Simulation summary

With DFT-r2SCAN, we obtain for MoV2Ta3 [Cmmm] a ρλ product along the least favorable axis of 21.2 ×10⁻¹⁶ Ω m².
Calculations on AlMnIr2 [P4/mmm] with DFT-r2SCAN yield a ρλ product along the least favorable axis of 72.0 ×10⁻¹⁶ Ω m².
With DFT-r2SCAN, we obtain for WV8Ta3 [P3m1] a ρλ product along the least favorable axis of 40.6 ×10⁻¹⁶ Ω m².
Calculations on RhCu2Ge [Fmmm] with DFT-r2SCAN yield a ρλ product along the least favorable axis of 16.7 ×10⁻¹⁶ Ω m².
Calculations on Al3Ir2NiY3 [P-62m] with DFT-r2SCAN yield a ρλ product along the least favorable axis of 33.1 ×10⁻¹⁶ Ω m².
With DFT-r2SCAN, we obtain for RuMoHf2 [P4/mmm] a ρλ product along the least favorable axis of 9.26 ×10⁻¹⁶ Ω m².
With DFT-r2SCAN, we obtain for Yb3Os2O10 [C2/m] a ρλ product along the least favorable axis of 162 ×10⁻¹⁶ Ω m².
With DFT-r2SCAN, we obtain for RuMgSi4 [I4/mcm] a ρλ product along the least favorable axis of 115 ×10⁻¹⁶ Ω m².
With DFT-r2SCAN, we obtain for Zr2TiAgO [P4/mmm] a ρλ product along the least favorable axis of 23.8 ×10⁻¹⁶ Ω m².
Calculations on Sn4AgPd3Sr2 [P-4m2] with DFT-r2SCAN yield a ρλ product along the least favorable axis of 31.6 ×10⁻¹⁶ Ω m².
With r2SCAN+rVV10, we obtain for BiSnRb2 [Pbcm] a ρλ product along the least favorable axis of 522 ×10⁻¹⁶ Ω m².
With DFT-r2SCAN, we obtain for InPd3Sc2 [P-3m1] a ρλ product along the least favorable axis of 13.6 ×10⁻¹⁶ Ω m².
Calculations on Pd12Fe6N [R-3m] with DFT-r2SCAN yield a ρλ product along the least favorable axis of 25.6 ×10⁻¹⁶ Ω m² and a degree of transport spin polarisation of 50 %.
With DFT-r2SCAN, we obtain for α-Hf a ρλ product along the least favorable axis of 14.8 ×10⁻¹⁶ Ω m².
With DFT-r2SCAN, we obtain for Au4AgMg2La [R-3m] a ρλ product along the least favorable axis of 23.3 ×10⁻¹⁶ Ω m².
Calculations on Ga4Pd2Y3 [C2/m] with DFT-r2SCAN yield a ρλ product along the least favorable axis of 52.9 ×10⁻¹⁶ Ω m².
With DFT-r2SCAN, we obtain for Ni7CrAs2Te2 [I4/mmm] a ρλ product along the least favorable axis of 30.9 ×10⁻¹⁶ Ω m² and a degree of transport spin polarisation of -26 %.
With r2SCAN+rVV10, we obtain for SrCaRhGa [R3m] a ρλ product along the least favorable axis of 19.9 ×10⁻¹⁶ Ω m².
Calculations on BiCa8As5 [I-4] with r2SCAN+rVV10 yield a ρλ product along the least favorable axis of 40.7 ×10⁻¹⁶ Ω m².
Calculations on PtMgSr2 [Cmcm] with DFT-r2SCAN yield a ρλ product along the least favorable axis of 26.4 ×10⁻¹⁶ Ω m².
With DFT-r2SCAN, we obtain for MnPd12Ag3 [P4/mmm] a ρλ product along the least favorable axis of 9.65 ×10⁻¹⁶ Ω m² and a degree of transport spin polarisation of 27 %.
Calculations on Al3CoY2 [P6_3/mmc] with DFT-r2SCAN yield a ρλ product along the least favorable axis of 39.9 ×10⁻¹⁶ Ω m².
With DFT-r2SCAN, we obtain for GaRh2MgSc4 [R-3m] a ρλ product along the least favorable axis of 21.0 ×10⁻¹⁶ Ω m².
Calculations on Pd2LaCa4 [P2_1/m] with DFT-r2SCAN yield a ρλ product along the least favorable axis of 32.1 ×10⁻¹⁶ Ω m².